Relaxed structures from a DFT study of Ga on As's site next to a vacancy of As in GaAs (F-43m)

They can include metastable forms and reference structures, such as a clean host or a free molecule. Learned potentials proposed many of the starting structures, and made any amorphous part.

A periodic cell (As126Ga129, net moment 1 μB), relaxed in DD-r2SCAN (8.6% exact exchange):
255
Lattice="-11.3151 11.3151 11.3151 11.3151 -11.3151 11.3151 11.3151 11.3151 -11.3151" pbc="T T T"
As 12.725 7.072 -7.071
As 9.897 9.898 -7.074
Ga 8.484 8.481 -5.661
Ga 14.135 8.491 -5.659
Ga 11.306 11.313 -5.657
Ga 8.475 14.147 -5.658
As 7.076 4.244 -4.237
As 12.729 4.245 -4.236
As 4.253 7.077 -4.25
As 9.9 7.069 -4.244
As 7.071 9.899 -4.249
As 12.725 9.902 -4.24
As 9.895 12.733 -4.244
As 7.057 15.569 -4.249
Ga 5.691 2.825 -2.799
Ga 11.315 2.832 -2.817
Ga 2.847 5.684 -2.813
Ga 8.49 5.656 -2.825
Ga 14.149 5.65 -2.818
Ga 5.663 8.488 -2.825
Ga 11.315 8.478 -2.829
Ga 2.832 11.318 -2.83
Ga 8.486 11.31 -2.832
Ga 5.646 14.141 -2.845
Ga 2.832 16.968 -2.834
As 7.096 1.409 -1.394
As 12.735 1.415 -1.411
As 4.251 4.247 -1.41
As 15.581 4.228 -1.421
As 9.906 4.254 -1.399
As 1.416 7.089 -1.407
As 7.074 7.071 -1.411
As 12.734 7.075 -1.403
As 4.244 9.902 -1.414
As 9.897 9.89 -1.421
As 1.414 12.728 -1.415
As 7.051 12.724 -1.438
As 4.244 15.553 -1.419
As 1.426 18.353 -1.396
Ga 11.321 -0.002 0.001
Ga 2.847 2.842 0.018
Ga 8.502 2.826 0.012
Ga 14.157 2.828 0.001
Ga 19.779 2.776 -0.031
Ga 0.012 5.684 0.02
Ga 5.662 5.66 0.008
Ga 11.316 5.676 0.023
Ga 16.966 5.657 0.007
Ga 2.833 8.498 0.01
Ga 8.488 8.483 0.008
Ga -0.001 11.321 0.006
Ga 5.663 11.311 0.001
Ga 11.3 11.307 -0.001
Ga 2.826 14.146 -0.003
Ga 8.457 14.14 -0.034
Ga -0.004 16.958 0.009
Ga 5.65 16.975 -0.005
Ga 2.826 19.791 0.001
As 7.071 -1.413 1.414
As 4.246 1.408 1.42
As 9.914 1.413 1.422
As 15.615 1.402 1.357
As 21.212 1.41 1.411
As 1.409 4.243 1.421
As 7.077 4.238 1.414
As 12.738 4.247 1.416
As 18.393 4.228 1.392
As 4.238 7.07 1.416
As 9.907 7.1 1.448
As 1.413 9.906 1.422
As 7.067 9.893 1.42
As -1.419 12.729 1.419
As 4.238 12.723 1.411
As 9.841 12.719 1.363
As 1.413 15.548 1.423
As 4.241 18.385 1.419
As 1.412 21.212 1.411
Ga 5.647 -2.818 2.824
Ga 11.322 -2.829 2.828
Ga 2.817 0 2.828
Ga 8.488 0.003 2.826
Ga 14.179 0.001 2.794
Ga 19.796 -0.005 2.825
Ga -0.012 2.826 2.831
Ga 5.66 2.831 2.832
Ga 11.326 2.831 2.832
Ga 16.971 2.828 2.816
Ga 2.828 5.659 2.836
Ga 8.491 5.653 2.826
Ga 14.134 5.673 2.838
Ga 0.002 8.491 2.838
Ga 5.656 8.475 2.831
Ga -2.835 11.319 2.837
Ga 2.83 11.315 2.841
Ga 8.521 11.274 2.829
Ga -0.003 14.138 2.837
Ga 5.639 14.157 2.811
Ga 2.822 16.974 2.829
Ga -0.006 19.798 2.824
Ga 11.297 8.546 2.892
As 7.065 -4.226 4.242
As 4.236 -1.409 4.244
As 9.906 -1.411 4.238
As 15.564 -1.418 4.232
As 1.405 1.413 4.244
As 7.072 1.413 4.244
As 12.751 1.408 4.222
As 18.383 1.415 4.238
As -1.421 4.245 4.244
As 4.234 4.233 4.245
As 9.906 4.242 4.244
As 15.556 4.247 4.234
As 7.053 7.038 4.232
As 1.413 7.072 4.248
As -1.417 9.902 4.248
As 4.247 9.897 4.246
As -4.251 12.729 4.25
As 7.049 12.687 4.22
As -1.418 15.558 4.242
As 4.237 15.558 4.248
As 12.717 7.087 4.256
As 1.414 12.728 4.253
As 9.894 9.955 4.352
Ga 5.637 -5.632 5.645
Ga 11.325 0.006 5.648
Ga 14.141 2.831 5.647
Ga 8.452 8.463 5.626
Ga 11.31 -5.644 5.663
Ga 8.481 -2.81 5.653
Ga 14.145 -2.829 5.65
Ga 5.651 0.005 5.659
Ga 16.971 -0.002 5.651
Ga 2.821 2.823 5.66
Ga 8.488 2.831 5.656
Ga 5.649 5.643 5.661
Ga 0 5.654 5.661
Ga 11.305 5.668 5.668
Ga 16.95 5.676 5.657
Ga -2.829 8.478 5.657
Ga 2.834 8.483 5.663
Ga 14.081 8.546 5.675
Ga -5.657 11.307 5.673
Ga -0.001 11.313 5.667
Ga 5.658 11.283 5.692
Ga -2.832 14.141 5.658
Ga 2.827 14.141 5.669
Ga -0.003 16.969 5.658
Ga 10.868 11.55 6.105
As 7.059 -7.055 7.098
As 4.236 -4.234 7.083
As 9.907 -4.219 7.065
As 7.066 -1.407 7.077
As 12.734 -1.411 7.067
As 4.238 1.414 7.076
As 9.903 1.413 7.07
As 15.551 1.413 7.059
As 1.415 4.243 7.075
As 7.072 4.237 7.075
As 12.728 4.242 7.066
As -1.413 7.069 7.072
As 4.256 7.077 7.074
As 9.897 7.084 7.076
As 15.525 7.1 7.066
As -4.237 9.89 7.075
As 1.416 9.898 7.076
As 7.117 9.904 7.072
As 12.62 9.955 7.079
As -7.02 12.719 7.131
As -1.413 12.733 7.078
As 4.246 12.725 7.076
Ga 8.878 11.359 8.095
Ga 8.5 -5.617 8.472
Ga 5.651 -2.816 8.497
Ga 11.32 -2.81 8.492
Ga 2.821 0.004 8.493
Ga 8.479 0.01 8.493
Ga -0.001 2.826 8.49
Ga 5.655 2.828 8.491
Ga 11.316 2.831 8.485
Ga -2.832 5.656 8.483
Ga 2.837 5.66 8.487
Ga 8.494 5.659 8.479
Ga -5.665 8.483 8.484
Ga 0.003 8.481 8.489
Ga 5.686 8.498 8.482
Ga 11.346 8.463 8.52
Ga -2.825 11.309 8.486
Ga 2.832 11.31 8.492
Ga 5.689 14.091 8.508
Ga 11.574 -8.249 8.706
As 7.253 12.654 9.72
As 9.874 -7.055 9.913
As 7.067 -4.24 9.905
As 4.23 -1.407 9.916
As 9.895 -1.407 9.906
As 1.408 1.414 9.908
As 7.055 1.412 9.918
As -1.42 4.244 9.897
As 4.24 4.239 9.904
As 9.898 4.237 9.901
As -4.247 7.071 9.898
As 1.42 7.07 9.902
As 7.075 7.065 9.898
As -7.078 9.893 9.906
As -1.409 9.899 9.901
As 4.261 9.899 9.894
As 9.901 9.904 9.855
As -9.877 12.687 9.923
Ga 5.756 11.323 11.216
Ga 2.81 -2.808 11.342
Ga 8.475 -2.816 11.322
Ga 5.624 0.012 11.349
Ga 2.822 2.833 11.328
Ga 8.481 2.828 11.318
Ga 0.007 5.644 11.317
Ga 5.658 5.654 11.315
Ga -2.832 8.488 11.309
Ga 2.843 8.48 11.315
Ga 8.49 8.498 11.287
Ga -5.658 11.311 11.31
Ga 11.28 11.283 11.315
As 4.237 -4.232 12.736
As 9.89 -4.234 12.737
As 7.056 -1.407 12.742
As -4.247 4.247 12.722
As 1.384 4.215 12.743
As 7.068 4.239 12.733
As -1.408 7.077 12.72
As 4.236 7.052 12.737
As 9.898 7.077 12.717
As 1.425 9.897 12.724
As 7.079 9.899 12.712
As 1.397 -1.382 12.767
As 4.194 1.415 12.779
Ga 8.476 -5.665 14.139
Ga 0.011 2.681 14.118
Ga 2.823 5.614 14.15
Ga -2.844 5.684 14.126
Ga 8.485 5.66 14.136
Ga 5.658 8.48 14.129
Ga 5.631 -2.808 14.163
Ga 5.644 2.833 14.151
Ga 2.709 0.096 14.263
As -1.368 4.256 15.499
As 7.061 -4.24 15.554
As 4.205 -1.382 15.575
As 4.229 4.215 15.589
As 1.419 7.063 15.554
As 7.071 7.07 15.553
Ga 1.123 1.402 15.849
Ga -3.048 3.066 16.713
Ga 2.855 2.681 16.962
Ga 5.656 5.644 16.965
As 1.474 4.256 18.341
Ga 2.829 -0.041 19.767

A periodic cell (As126Ga129, charge -1), relaxed in DD-r2SCAN (8.6% exact exchange):
255
Lattice="-11.3151 11.3151 11.3151 11.3151 -11.3151 11.3151 11.3151 11.3151 -11.3151" pbc="T T T"
Ga 11.318 8.491 -8.487
As 7.085 7.1 -7.068
As 9.902 9.911 -7.08
As 7.077 12.732 -7.066
Ga 11.316 5.66 -5.654
Ga 8.499 8.505 -5.654
Ga 14.144 8.481 -5.665
Ga 5.657 11.316 -5.658
Ga 5.684 5.702 -5.635
As 12.715 9.888 -4.269
As 7.068 4.25 -4.223
As 4.236 7.085 -4.226
As 9.899 7.072 -4.243
As 7.075 9.907 -4.24
As 4.249 18.373 -4.229
Ga 5.669 2.82 -2.794
Ga 11.316 2.83 -2.827
Ga 16.983 2.834 -2.836
Ga 2.807 5.677 -2.804
Ga 8.489 5.662 -2.819
Ga 14.145 5.654 -2.837
Ga 5.658 8.496 -2.822
Ga 11.312 8.487 -2.831
Ga 8.492 11.317 -2.823
Ga 5.652 14.143 -2.838
Ga 2.827 16.963 -2.819
As 7.089 1.41 -1.39
As 12.731 1.413 -1.415
As 9.903 4.24 -1.41
As 15.562 4.243 -1.42
As 4.238 4.253 -1.407
As 1.399 7.101 -1.393
As 7.07 7.075 -1.41
As 12.727 7.059 -1.431
As 4.239 9.907 -1.408
As 9.906 9.901 -1.412
As 7.061 12.732 -1.428
As 4.244 15.551 -1.409
As 1.412 18.37 -1.4
Ga 16.971 0.008 -0.008
Ga 2.814 2.836 -0.005
Ga 8.497 2.825 0.015
Ga 14.148 2.832 -0.002
Ga 5.652 5.66 0.005
Ga 11.318 5.657 -0.001
Ga 16.966 5.662 0.004
Ga 2.821 8.501 0.013
Ga 8.487 8.491 0.001
Ga 14.142 8.472 -0.025
Ga 5.661 11.319 0.001
Ga 2.83 14.134 0.003
Ga 8.484 14.127 -0.007
Ga -0.001 16.958 0.005
Ga 5.663 16.964 0.007
Ga 2.83 19.793 0.004
As 18.383 -1.409 1.409
As 4.238 1.414 1.409
As 9.91 1.41 1.423
As 15.558 1.415 1.417
As 7.069 4.24 1.415
As 12.735 4.245 1.414
As 1.391 4.264 1.406
As 4.238 7.078 1.417
As 9.894 7.061 1.41
As 1.405 9.911 1.426
As 7.076 9.908 1.415
As 12.733 9.852 1.393
As 4.248 12.73 1.423
As 1.413 15.547 1.419
As 4.245 18.382 1.417
Ga 5.653 -2.823 2.831
Ga 16.969 -2.821 2.824
Ga 2.823 0.003 2.825
Ga 8.488 -0.009 2.83
Ga 14.139 0 2.831
Ga 19.799 0.006 2.822
Ga -0.003 2.834 2.823
Ga 5.652 2.825 2.825
Ga 11.322 2.83 2.829
Ga 16.975 2.832 2.832
Ga -2.828 5.663 2.829
Ga 2.818 5.661 2.824
Ga 8.48 5.653 2.827
Ga 14.145 5.666 2.832
Ga -0.021 8.492 2.828
Ga 5.66 8.492 2.823
Ga 11.293 8.478 2.835
Ga 2.83 11.315 2.835
Ga 8.514 11.317 2.824
Ga -0.004 14.138 2.83
Ga 5.673 14.145 2.836
Ga -2.812 16.999 2.844
Ga 2.833 16.965 2.829
As 7.062 -4.227 4.244
As 4.236 -1.408 4.239
As 9.902 -1.424 4.243
As 15.555 -1.415 4.246
As 1.412 1.421 4.237
As 7.069 1.41 4.238
As -1.413 4.245 4.243
As 4.232 4.24 4.236
As 9.905 4.243 4.238
As 15.558 4.245 4.245
As 1.404 7.076 4.241
As 7.061 7.067 4.236
As 12.728 7.072 4.249
As -1.445 9.911 4.229
As 4.246 9.899 4.249
As 1.412 12.73 4.245
As 7.09 12.732 4.244
As -1.418 15.556 4.247
As 4.25 15.562 4.25
As 1.413 18.381 4.237
As 12.722 1.412 4.251
As 9.893 9.886 4.256
As -4.25 12.697 4.273
Ga 14.135 -2.841 5.649
Ga -0.002 0.007 5.65
Ga 8.49 2.827 5.645
Ga 5.648 5.659 5.642
Ga 8.481 8.479 5.644
Ga -0.013 11.315 5.644
Ga 5.665 -5.648 5.669
Ga 8.48 -2.826 5.666
Ga 5.645 0.009 5.66
Ga 11.301 -0.003 5.667
Ga -2.816 2.828 5.669
Ga 2.832 2.822 5.659
Ga 14.139 2.83 5.657
Ga -5.653 5.662 5.655
Ga 0.002 5.654 5.663
Ga 11.314 5.659 5.659
Ga -2.836 8.485 5.657
Ga 2.828 8.48 5.661
Ga 14.137 8.477 5.689
Ga 5.672 11.319 5.652
Ga 2.834 14.143 5.655
Ga -2.827 14.158 5.684
As 7.081 4.255 7.042
As 12.75 -7.045 7.096
As 4.244 -4.226 7.085
As 9.899 -4.242 7.07
As 7.059 -1.405 7.075
As 12.719 -1.421 7.073
As -1.393 1.416 7.089
As 4.238 1.415 7.081
As 9.877 1.412 7.086
As 15.551 1.413 7.067
As -4.237 4.245 7.073
As 1.42 4.236 7.077
As 12.725 4.24 7.075
As -1.414 7.073 7.071
As 4.242 7.057 7.08
As 9.9 7.074 7.072
As -4.249 9.899 7.074
As 1.409 9.904 7.061
As 7.079 9.901 7.07
As 12.717 9.883 7.091
As -7.06 12.749 7.121
As -1.417 12.722 7.078
As 4.25 12.73 7.068
As 1.415 15.553 7.067
Ga 8.479 -5.643 8.491
Ga 5.645 -2.79 8.516
Ga 11.292 -2.822 8.495
Ga 2.801 -0.028 8.469
Ga 8.441 0.01 8.515
Ga 14.138 -0.004 8.483
Ga 0.035 2.823 8.522
Ga 11.308 2.825 8.486
Ga 5.682 2.856 8.462
Ga -2.812 5.649 8.495
Ga 2.834 5.632 8.507
Ga 8.486 5.659 8.474
Ga -5.653 8.479 8.497
Ga 0.006 8.484 8.481
Ga 5.659 8.491 8.477
Ga 11.324 8.475 8.497
Ga -2.834 11.305 8.496
Ga 2.829 11.318 8.477
Ga 8.505 11.334 8.465
As 9.895 -7.066 9.895
As 7.055 -4.224 9.909
As 4.222 -1.364 9.93
As 9.872 -1.399 9.911
As 1.458 1.386 9.932
As 7.002 1.422 9.929
As 12.724 1.411 9.901
As -1.396 4.234 9.912
As 4.254 4.193 9.918
As 9.891 4.241 9.9
As -4.233 7.062 9.907
As 1.427 7.074 9.891
As 7.071 7.071 9.894
As -7.071 9.894 9.909
As -1.408 9.893 9.902
As 4.243 9.904 9.894
As 9.899 9.901 9.894
As 7.075 12.73 9.894
Ga 8.483 -8.48 11.309
Ga 11.274 -5.623 11.314
Ga 8.379 -2.73 11.332
Ga 0.003 -0.004 11.335
Ga 11.305 0.003 11.317
Ga 8.48 2.804 11.291
Ga 0.104 5.582 11.313
Ga 5.629 5.67 11.291
Ga -2.793 8.452 11.322
Ga 2.833 8.489 11.31
Ga 8.482 8.494 11.306
Ga -5.651 11.302 11.321
Ga 0.004 11.311 11.317
Ga 5.259 0.38 11.402
Ga 3.129 2.519 11.389
As 9.898 -9.896 12.724
As 7.071 -7.069 12.73
As 4.242 -4.239 12.728
As 9.84 -4.188 12.721
As 6.884 -1.246 12.678
As -1.418 1.432 12.714
As 9.888 1.416 12.732
As 1.547 4.106 12.669
As -4.234 4.244 12.731
As 7.088 4.269 12.697
As -1.362 7.02 12.719
As 4.241 7.075 12.731
As 9.903 7.078 12.722
As -9.903 9.901 12.724
As -4.225 9.881 12.727
As 1.415 9.896 12.732
Ga 5.671 -2.812 14.126
Ga 8.442 -0.012 14.101
Ga 0.044 2.809 14.144
Ga 2.817 5.622 14.103
Ga 0.004 8.467 14.144
Ga -2.829 5.671 14.155
Ga 2.618 -0.094 14.341
Ga 5.869 3.089 14.397
As 7.074 -4.239 15.546
As -1.412 4.26 15.521
As 1.42 7.047 15.547
As 4.253 -1.455 15.558
Ga 1.423 1.529 15.551
As 4.219 4.295 15.628
Ga 0.103 0.007 16.878
Ga 5.597 -0.012 17.008
Ga -2.785 2.832 16.963
Ga 2.797 2.782 16.993
Ga -0.003 5.636 16.971
As -1.377 1.387 18.354
As -4.229 4.244 18.381
Ga 2.826 -0.01 19.801
Ga -0.003 2.834 19.776
As 1.408 1.418 21.209
Ga -0.003 0.003 22.621

A periodic cell (As126Ga129, charge +1), relaxed in r2SCAN:
255
Lattice="-11.3357 11.3357 11.3357 11.3357 -11.3357 11.3357 11.3357 11.3357 -11.3357" pbc="T T T"
Ga 11.329 11.339 -11.33
As 9.915 12.753 -9.913
Ga 11.321 8.515 -8.504
As 12.735 7.108 -7.08
As 9.911 9.925 -7.085
Ga 11.327 5.673 -5.674
Ga 8.497 8.504 -5.67
Ga 5.662 11.339 -5.656
Ga 8.495 14.172 -5.667
As 9.914 7.085 -4.254
As 7.083 9.913 -4.254
As 18.368 4.295 -4.229
As 4.248 12.753 -4.239
Ga 5.658 8.486 -2.855
Ga 8.515 11.341 -2.862
Ga 5.669 2.838 -2.833
Ga 17.008 2.814 -2.799
Ga 2.837 5.678 -2.827
Ga 8.505 5.656 -2.845
Ga 14.165 5.668 -2.845
Ga 11.339 8.496 -2.843
Ga 2.838 11.342 -2.8
Ga 5.662 14.183 -2.828
Ga 2.842 17.014 -2.84
As 7.096 12.733 -1.459
As 1.421 1.411 -1.411
As 7.077 1.419 -1.413
As 12.744 1.424 -1.416
As 18.414 1.417 -1.386
As 9.92 4.245 -1.421
As 4.249 4.251 -1.418
As 15.582 4.252 -1.423
As 1.42 7.09 -1.412
As 7.078 7.063 -1.438
As 12.754 7.08 -1.422
As 4.273 9.892 -1.441
As 9.915 9.908 -1.431
As 1.469 12.785 -1.363
As 4.239 15.605 -1.425
Ga 5.661 0.005 -0.003
Ga 11.331 -0.002 0.001
Ga 16.987 -0.012 0.02
Ga 2.837 2.841 0.005
Ga 8.503 2.83 -0.003
Ga 14.175 2.826 0
Ga 11.355 5.643 -0.01
Ga 0.006 5.678 0.005
Ga 5.667 5.666 0.002
Ga 17.003 5.666 0.001
Ga 8.532 8.437 -0.032
Ga 2.833 8.528 0
Ga 14.174 8.494 -0.009
Ga 0.032 11.342 0.006
Ga 11.349 11.317 -0.034
Ga 5.638 11.377 -0.029
Ga 8.44 14.189 -0.042
Ga -0.007 17.014 0.009
Ga 2.951 14.169 0.119
As 7.051 9.846 1.338
As 1.411 -1.413 1.414
As 7.081 -1.408 1.413
As 12.756 -1.409 1.417
As 18.412 -1.417 1.425
As 4.249 1.419 1.417
As 9.919 1.418 1.417
As 15.582 1.415 1.423
As 7.083 4.243 1.413
As 12.762 4.238 1.417
As 18.408 4.247 1.422
As 1.414 4.251 1.417
As 9.938 7.049 1.412
As 4.243 7.084 1.411
As 1.392 9.892 1.441
As 12.753 9.915 1.412
Ga 4.281 12.609 1.449
As -1.407 12.753 1.416
As 1.408 15.605 1.407
Ga 8.766 11.014 2.505
Ga 5.422 14.31 2.59
Ga 5.649 -2.816 2.817
Ga 11.338 -2.815 2.834
Ga 16.996 -2.836 2.843
Ga 2.829 0.005 2.828
Ga 8.499 0.003 2.833
Ga 14.167 0 2.844
Ga 19.828 0.005 2.841
Ga -0.001 2.838 2.837
Ga 5.669 2.83 2.836
Ga 11.343 2.824 2.836
Ga 16.997 2.83 2.841
Ga 8.515 5.637 2.828
Ga 2.834 5.666 2.834
Ga 14.178 5.657 2.83
Ga -0.022 8.486 2.825
Ga 5.678 8.458 2.846
Ga 11.366 8.46 2.814
Ga -2.823 11.339 2.829
Ga 2.803 11.377 2.805
Ga 0.005 14.183 2.83
Ga -2.836 17.008 2.834
Ga 2.793 17.034 2.825
As 18.418 -4.251 4.25
As 7.082 -4.211 4.25
As 12.761 -4.234 4.243
As 4.245 -1.408 4.249
As 1.419 1.419 4.245
As -1.426 4.246 4.249
As 7.081 7.041 4.249
As 1.394 7.063 4.246
As 4.171 9.845 4.218
As -1.422 15.59 4.247
As 9.923 -1.404 4.253
As 15.585 -1.415 4.256
As 7.087 1.418 4.255
As 12.756 1.417 4.259
As 18.412 1.417 4.257
As 4.246 4.243 4.25
As 9.925 4.237 4.255
As 15.585 4.249 4.257
As 12.762 7.071 4.259
As -1.422 9.913 4.251
As 9.934 9.89 4.278
As 1.373 12.733 4.264
As 4.243 15.644 4.262
Ga 5.642 -5.599 5.646
Ga 2.791 14.189 5.608
Ga 11.364 -5.629 5.683
Ga 2.826 -2.82 5.664
Ga 8.505 -2.808 5.672
Ga 14.172 -2.823 5.682
Ga 0.004 0.004 5.656
Ga 5.666 0.003 5.667
Ga 11.34 0.004 5.679
Ga 2.829 2.83 5.67
Ga 8.511 2.822 5.678
Ga 14.172 2.832 5.68
Ga 5.66 5.637 5.682
Ga -5.669 5.673 5.667
Ga -0.013 5.656 5.672
Ga 11.34 5.65 5.674
Ga 2.801 8.437 5.7
Ga 8.487 8.441 5.654
Ga -2.838 8.504 5.664
Ga -0.03 11.341 5.682
Ga -2.835 14.172 5.662
Ga 5.337 11.014 5.934
As 12.757 -7.081 7.084
As 15.585 -4.269 7.067
As 4.243 -4.225 7.099
As 9.919 -4.234 7.087
As 1.413 -1.411 7.084
As 7.085 -1.404 7.091
As 12.758 -1.406 7.097
As -1.407 1.418 7.065
As 4.249 1.418 7.087
As 9.932 1.42 7.1
As 1.411 4.245 7.088
As 7.088 4.237 7.093
As 12.756 4.249 7.096
As -4.256 4.254 7.082
As 4.244 7.049 7.106
As -1.422 7.085 7.082
As 9.921 7.076 7.089
As -4.253 9.925 7.079
As 1.402 9.908 7.082
As 7.11 9.89 7.102
As 12.751 9.917 7.083
As 9.933 12.719 7.101
As -7.08 12.753 7.083
As -1.438 12.753 7.097
As 4.216 12.793 7.086
As -4.254 15.582 7.077
As 1.413 15.589 7.078
Ga 11.363 -8.481 8.53
Ga 8.515 -5.629 8.532
Ga 5.667 -2.815 8.505
Ga 11.345 -2.82 8.513
Ga 2.833 -0.001 8.498
Ga 8.512 0.004 8.508
Ga -0.013 2.834 8.497
Ga 5.668 2.824 8.51
Ga 11.366 2.817 8.534
Ga 2.823 5.643 8.522
Ga -2.842 5.673 8.494
Ga 8.506 5.65 8.508
Ga -5.672 8.515 8.489
Ga -0.011 8.496 8.507
Ga 5.646 8.46 8.534
Ga 11.335 8.499 8.503
Ga -8.498 11.339 8.497
Ga -2.848 11.34 8.508
Ga 2.799 11.317 8.517
Ga 8.479 11.343 8.546
Ga -0.007 14.169 8.491
As 9.916 -7.081 9.925
As 7.076 -4.234 9.929
As 4.249 -1.409 9.924
As 9.929 -1.406 9.926
As 1.416 1.424 9.912
As 7.091 1.417 9.923
As 4.249 4.238 9.93
As 9.929 4.249 9.923
As -1.426 4.253 9.916
As -4.247 7.108 9.902
As 1.41 7.08 9.922
As 7.092 7.071 9.93
As 12.748 7.087 9.916
As -7.089 9.923 9.915
As -1.42 9.925 9.917
As 4.244 9.915 9.921
As 9.915 9.917 9.918
Ga 8.514 -2.823 11.34
Ga 5.676 0 11.335
Ga 2.833 2.826 11.343
Ga 8.512 2.832 11.339
Ga -5.679 5.698 11.296
Ga -0.013 5.668 11.333
Ga 5.662 5.657 11.346
Ga -8.51 8.508 11.329
Ga -2.839 8.515 11.329
Ga 2.823 8.494 11.342
Ga 8.491 8.507 11.345
Ga 8.506 -8.492 11.356
As 4.256 1.415 12.749
As -1.418 1.457 12.719
As -4.241 4.308 12.747
As -7.094 7.093 12.745
As -1.405 7.11 12.746
As 4.25 -4.252 12.751
As 9.9 -4.268 12.753
As 7.088 -1.415 12.753
As 7.089 4.249 12.753
As 1.41 4.252 12.75
As 4.248 7.084 12.754
As 9.908 7.097 12.752
Ga -2.857 5.736 14.145
Ga 8.491 -5.675 14.172
Ga 5.676 -2.836 14.164
Ga 2.853 -0.012 14.155
Ga 0.034 2.814 14.175
Ga 5.674 2.83 14.165
Ga 2.833 5.666 14.171
As -1.397 4.295 15.535
As 7.082 -4.251 15.586
As 4.258 -1.417 15.58
As 1.447 1.416 15.582
As 7.089 1.417 15.58
As 4.254 4.247 15.576
Ga 2.842 -2.829 16.994
Ga 0.043 0.008 16.982
Ga 5.674 0.005 16.995
Ga 2.852 2.844 17.009
Ga 5.668 5.661 16.994
Ga -2.547 3.152 17.292
As 4.249 -4.239 18.411
